According to r2SCAN, In₄NiSr (Pmma, no. 51) has a formation energy of -0.36 eV per atom.

At the r2SCAN level, ScMgNi (P-62m) shows a bulk modulus of 83 GPa.

According to r²SCAN+rVV10, Ag₇Sn₃ (C2/m, no. 12) has a volume of 19.0 Å³ per atom.

At the r2SCAN level, wurtzite AlN (P63mc) shows an electronic permittivity by r2SCAN of 4.20. Experiment gives it an electronic permittivity of 4.6.

According to r²SCAN+rVV10, the (010) surface of BeB2C2 (Pmmn) has a surface energy of 1.24 J/m².

According to r²SCAN+rVV10, Sillén-type BaBiBrO₂ has a bulk modulus of 43 GPa.

According to r2SCAN, Ti4Ga3C6 (P63/mmc) has a net magnetic moment of 0.00 μB per atom.

At the r2SCAN level, Ca₃I₃P (I4₁32, no. 214) shows a net magnetic moment of 0.00 μB per atom.